r2SCAN meta-GGA run on Cs2LiPO4 (space group Cmc21) finished: mean Bader atomic volume of cesium = 33.5 Å^3, mean Bader atomic volume of lithium = 3.1 Å^3, mean Bader atomic volume of phosphorus = 2.9 Å^3, mean Bader atomic volume of oxygen = 17.2 Å^3
r2SCAN+rVV10 run on Fr2PCl5 (space group I4mm) finished: mean Bader atomic volume of francium = 40.9 Å^3, mean Bader atomic volume of phosphorus = 15.2 Å^3, mean Bader atomic volume of chlorine = 31.9 Å^3
r2SCAN meta-GGA run on WRu5 (space group Amm2) finished: mean Bader atomic volume of tungsten = 13.3 Å^3, mean Bader atomic volume of ruthenium = 14.0 Å^3
r2SCAN+rVV10 run on C15H10KNO5 (space group P21) finished: mean Bader atomic volume of potassium = 20.7 Å^3, mean Bader atomic volume of carbon = 8.9 Å^3, mean Bader atomic volume of oxygen = 17.2 Å^3, mean Bader atomic volume of nitrogen = 10.9 Å^3, mean Bader atomic volume of hydrogen = 5.6 Å^3
r2SCAN meta-GGA run on zinc metavanadate (space group Pbcn) finished: mean Bader atomic volume of zinc = 8.5 Å^3, mean Bader atomic volume of vanadium = 6.4 Å^3, mean Bader atomic volume of oxygen = 11.5 Å^3
r2SCAN meta-GGA run on La3Pt (space group Pnma) finished: mean Bader atomic volume of lanthanum = 31.6 Å^3, mean Bader atomic volume of platinum = 34.1 Å^3
r2SCAN meta-GGA run on AgAu6 (space group R-3) finished: mean Bader atomic volume of silver = 15.7 Å^3, mean Bader atomic volume of gold = 17.9 Å^3
r2SCAN meta-GGA run on Tb3Ru2Ge3 (space group Cmcm) finished: mean Bader atomic volume of terbium = 17.8 Å^3, mean Bader atomic volume of ruthenium = 21.6 Å^3, mean Bader atomic volume of germanium = 21.5 Å^3
r2SCAN+rVV10 run on C30H34Co2N4O8 (space group P-1) finished: mean Bader atomic volume of nitrogen = 13.2 Å^3, mean Bader atomic volume of hydrogen = 6.3 Å^3, mean Bader atomic volume of cobalt = 9.5 Å^3, mean Bader atomic volume of carbon = 9.0 Å^3, mean Bader atomic volume of oxygen = 15.3 Å^3
r2SCAN+rVV10 run on TlYMgBr6 (space group P-31c) finished: mean Bader atomic volume of thallium = 32.8 Å^3, mean Bader atomic volume of yttrium = 14.8 Å^3, mean Bader atomic volume of magnesium = 6.0 Å^3, mean Bader atomic volume of bromine = 40.6 Å^3
r2SCAN meta-GGA run on BaAu2GaAl (space group I-4m2) finished: mean Bader atomic volume of barium = 26.1 Å^3, mean Bader atomic volume of gold = 31.3 Å^3, mean Bader atomic volume of gallium = 16.9 Å^3, mean Bader atomic volume of aluminum = 10.6 Å^3
r2SCAN meta-GGA run on LaHfCo6B4 (space group Pmmm) finished: mean Bader atomic volume of lanthanum = 17.2 Å^3, mean Bader atomic volume of hafnium = 12.7 Å^3, mean Bader atomic volume of cobalt = 11.0 Å^3, mean Bader atomic volume of boron = 8.4 Å^3
r2SCAN meta-GGA run on Tb8Rh5C12 (space group C2/m) finished: mean Bader atomic volume of terbium = 15.5 Å^3, mean Bader atomic volume of rhodium = 20.2 Å^3, mean Bader atomic volume of carbon = 11.9 Å^3
r2SCAN meta-GGA run on Fr2KGdF6 (space group P-1) finished: mean Bader atomic volume of francium = 40.6 Å^3, mean Bader atomic volume of potassium = 18.4 Å^3, mean Bader atomic volume of gadolinium = 14.3 Å^3, mean Bader atomic volume of fluorine = 17.6 Å^3
r2SCAN meta-GGA run on Ba2Zn3In (space group Fmmm) finished: mean Bader atomic volume of barium = 30.4 Å^3, mean Bader atomic volume of zinc = 28.0 Å^3, mean Bader atomic volume of indium = 37.7 Å^3
r2SCAN meta-GGA run on Rh4SnAs3 (space group Imm2) finished: mean Bader atomic volume of rhodium = 16.3 Å^3, mean Bader atomic volume of tin = 19.1 Å^3, mean Bader atomic volume of arsenic = 15.8 Å^3
r2SCAN meta-GGA run on MgZn4O5 (space group P3m1) finished: mean Bader atomic volume of magnesium = 5.0 Å^3, mean Bader atomic volume of zinc = 10.5 Å^3, mean Bader atomic volume of oxygen = 14.2 Å^3
r2SCAN+rVV10 run on LiBi2Cl7 (space group P-1) finished: mean Bader atomic volume of lithium = 4.2 Å^3, mean Bader atomic volume of bismuth = 20.3 Å^3, mean Bader atomic volume of chlorine = 31.9 Å^3
r2SCAN+rVV10 run on Y3AsTe2 (space group Immm) finished: mean Bader atomic volume of yttrium = 16.7 Å^3, mean Bader atomic volume of arsenic = 35.0 Å^3, mean Bader atomic volume of tellurium = 39.9 Å^3
r2SCAN+rVV10 run on Rb2PbCeS4 (space group P2/m) finished: mean Bader atomic volume of rubidium = 28.2 Å^3, mean Bader atomic volume of lead = 25.0 Å^3, mean Bader atomic volume of cerium = 19.1 Å^3, mean Bader atomic volume of sulfur = 33.0 Å^3
r2SCAN meta-GGA run on Y3Ni4 (space group Cmcm) finished: mean Bader atomic volume of yttrium = 16.3 Å^3, mean Bader atomic volume of nickel = 19.5 Å^3
r2SCAN meta-GGA run on ScCr6P4 (space group P-6m2) finished: mean Bader atomic volume of scandium = 10.8 Å^3, mean Bader atomic volume of chromium = 11.0 Å^3, mean Bader atomic volume of phosphorus = 18.9 Å^3
r2SCAN meta-GGA run on meisserite (Na5UO2(HSO4)(SO4)3·H2O) finished: mean Bader atomic volume of sodium = 8.8 Å^3, mean Bader atomic volume of uranium = 14.5 Å^3, mean Bader atomic volume of hydrogen = 1.7 Å^3, mean Bader atomic volume of sulfur = 3.5 Å^3, mean Bader atomic volume of oxygen = 16.5 Å^3
r2SCAN meta-GGA run on Pt5AlSi (space group P4/mmm) finished: mean Bader atomic volume of platinum = 18.6 Å^3, mean Bader atomic volume of aluminum = 5.2 Å^3, mean Bader atomic volume of silicon = 7.4 Å^3
r2SCAN+rVV10 run on C14H32I4P2Se2 (space group P-1) finished: mean Bader atomic volume of carbon = 9.7 Å^3, mean Bader atomic volume of hydrogen = 6.6 Å^3, mean Bader atomic volume of phosphorus = 9.0 Å^3, mean Bader atomic volume of selenium = 33.8 Å^3, mean Bader atomic volume of iodine = 46.9 Å^3
r2SCAN+rVV10 run on RhGeS3 (space group C2/m) finished: mean Bader atomic volume of rhodium = 15.8 Å^3, mean Bader atomic volume of germanium = 13.0 Å^3, mean Bader atomic volume of sulfur = 23.8 Å^3
r2SCAN meta-GGA run on K2PdHgH6 (space group Fm-3m) finished: mean Bader atomic volume of potassium = 20.8 Å^3, mean Bader atomic volume of palladium = 19.1 Å^3, mean Bader atomic volume of mercury = 32.9 Å^3, mean Bader atomic volume of hydrogen = 8.6 Å^3
r2SCAN meta-GGA run on Ti4CN3 (space group Pm-3m) finished: mean Bader atomic volume of titanium = 7.7 Å^3, mean Bader atomic volume of carbon = 12.3 Å^3, mean Bader atomic volume of nitrogen = 11.3 Å^3
r2SCAN meta-GGA run on uranyl molybdate (space group P21/c) finished: mean Bader atomic volume of uranium = 14.5 Å^3, mean Bader atomic volume of molybdenum = 11.1 Å^3, mean Bader atomic volume of oxygen = 17.0 Å^3
r2SCAN+rVV10 run on C22H16O2 (space group Pc) finished: mean Bader atomic volume of carbon = 10.6 Å^3, mean Bader atomic volume of hydrogen = 6.6 Å^3, mean Bader atomic volume of oxygen = 15.7 Å^3
r2SCAN meta-GGA run on YScNi2Al (space group Imm2) finished: mean Bader atomic volume of yttrium = 15.5 Å^3, mean Bader atomic volume of scandium = 12.2 Å^3, mean Bader atomic volume of nickel = 21.8 Å^3, mean Bader atomic volume of aluminum = 15.6 Å^3
r2SCAN+U run on TiNbO4 (space group Cmmm) finished: mean Bader atomic volume of titanium = 7.5 Å^3, mean Bader atomic volume of niobium = 9.4 Å^3, mean Bader atomic volume of oxygen = 12.7 Å^3